Simulation summary

Crystal & Symmetry & System & Theory & Remark & Result \\
\hline
antiperovskite Ti$_3$AlN & - & uniaxially strained by +1.2% along [001] & BLYP & doubtful & energy relative to the unstrained structure -0.294 meV/atom \\
WFe₂AuN & P4/mmm & on the lattice of CrFe2AuN & LAK & - & electronic density of states near the Fermi level (within about 0.2 eV) 0.645 states/eV per atom; spin polarization around the Fermi energy -59.29 %; largest on-site spin moment 3.010 μ_B \\
ScHSSe & Cmc2$_1$, No. 36 & +2% (010) biaxial strain & r2SCAN+D3(BJ) & - & calculated smallest direct gap 1.800 eV \\
Zn$_7$Se$_5$Te$_2$ & R3m, No. 160 & - & HSE06 & - & calculated smallest direct gap 1.510 eV \\
FePd$_2$Zn & I4/mmm, No. 139 & 90° spin spiral & HSE06 & - & electronic density of states near the Fermi level (within about 0.4 eV) 0.236 states/eV per atom; largest on-site spin moment 3.487 μ_B; energy referenced to the calculation started from parallel spins 82.05 meV per Fe atom \\
Ni$_2$AuAgSb$_4$ & P2/m, No. 10 & - & BEEF-vdW & - & electronic density of states near the Fermi level (within about 0.2 eV) 0.387 states/eV per atom \\
CH$_6$N$_4$O$_4$ & P2$_1$/c, No. 14 & at 6 GPa & TASK & - & calculated E$_g$ 2.45 eV \\
Ca2TiSnPN3 & Pm & - & r²SCAN & - & average volume per atom 14.9 Å^3/atom \\
AlB2N3 & C2/m & at 1.5 GPa & revTPSS & - & electron band mass 0.61 mₑ \\
Hf$_4$CoP & P4/mcc, No. 124 & - & r²SCAN & - & D$_{calc}$ 12.55 g/cm^3; mean nearest-neighbour distance 2.669 Å; unit-cell parameter a 6.285 Å; unit-cell parameter c 5.385 Å; mean bond length between the Hf site and its 15 nearest neighbours 3.120 Å \\
Ru$_2$RhNi$_2$Ga$_5$ & R$\bar{3}$m, No. 166 & uniaxially strained by -1% along [0001] & r²SCAN & - & average volume per atom 12.9 Å^3/atom \\
Mn$_5$Co$_3$B$_8$ & Cm, No. 8 & - & r²SCAN & - & D$_{calc}$ 6.890 g/cm^3; mean nearest-neighbour distance 1.966 Å; unit-cell parameter a 8.032 Å; cell parameter along the b axis 5.928 Å; unit-cell parameter c 5.446 Å; angle between the a and c axes of the conventional cell 90.35 deg \\
1T-SiTe2 & P-3m1 & +1.5% uniaxial strain along [11-20] & r2SCAN+D3(BJ) & - & average volume per atom 27.9 Å^3/atom \\
Sc$_5$NiAg$_4$ & P4/mmm, No. 123 & - & SCAN & - & electronic density of states near the Fermi level (within about 0.2 eV) 0.704 states/eV per atom \\
IrAg$_7$ & Fm$\bar{3}$m, No. 225 & at 6 GPa & HLE17 & - & electronic density of states near the Fermi level (within about 0.2 eV) 0.290 states/eV per atom \\
TiNbZn$_4$ & F$\bar{4}$3m, No. 216 & - & PBEsol & - & lowest zone-center optical phonon frequency (negative if imaginary) 91.57 cm⁻¹ \\
PdCo$_6$ & C2/m, No. 12 & - & r2SCAN-L & - & electronic density of states near the Fermi level (within about 0.2 eV) 0.905 states/eV per atom; spin polarization around the Fermi energy -71.00 %; largest on-site spin moment 1.747 μ_B \\
Mn$_3$CuPtNi$_7$ & Pmmm, No. 47 & - & HSE06 & doubtful & average volume per atom 12.2 Å^3/atom \\
La$_3$Ru$_2$Ge$_3$ & C2/m, No. 12 & - & SOGGA & - & electronic density of states near the Fermi level (within about 0.2 eV) 0.523 states/eV per atom \\
ordered GaSe$_{0.25}$S$_{0.75}$ & Cmmm, No. 65 & - & r²SCAN & - & average volume per atom 18.4 Å^3/atom \\
Pb$_3$SnMgTe$_5$ & R3m, No. 160 & uniaxially strained by -2% along [11$\bar{2}$0] & vdW-DF2 & - & electron band mass 0.21 mₑ \\
Ga$_4$AlBP$_6$ & P3m1, No. 156 & - & r²SCAN & - & electron band mass 0.23 mₑ \\
V2MoO8 & C2/m & at 6 GPa & PBEsol & - & calculated E$_g$ 0.00 eV \\
PbHg$_2$SSe$_2$ & Cmc2$_1$, No. 36 & - & LDA & doubtful: it includes the strain energy of another functional's geometry & enthalpy of formation -0.23 eV per atom \\